DFT results

Q: What does PET-MAD-S 1.6 (machine-learned potential) give for VNbWC3 [I4mm]?
A: The Hill shear modulus is 132.7 GPa, the Young's modulus (Voigt–Reuss–Hill average) is 342.1 GPa, the stiffness matrix element C11 is 463.0 GPa, the stiffness matrix element C12 is 263.3 GPa, the stiffness matrix element C13 is 101.8 GPa and the stiffness matrix element C33 is 571.7 GPa.

Task: estimate the HSE result for In2Ga2P3Bi [#160] (remark: doubtful: it includes the strain energy of another functional's geometry).
Answer: heat of formation -0.24 eV atom⁻¹